First-principles data

Q: What does DFT (PBE) give for Sc3In2N5 (C2/m)?
A: The computed direct band gap is 1.509 eV.

Q: What does DFT-LDA give for a (11-20)-oriented film of MgAl (roughly 9 Å in thickness, a {110} face of the cubic parent, outermost magnesium substituted with lead)?
A: The workfunction is 4.1 eV.

Q: What does DFT (PBEsol) give for the (010) face of InGa2Al3As6 (Cm, No. 8) (6.1 Å thick film)?
A: The computed energy gap is 0.3 eV.

Task: estimate the DFT-LDA result for MoAlB MAB phase.
Answer: DOS within ~0.4 eV of E_F 0.233 states/eV per atom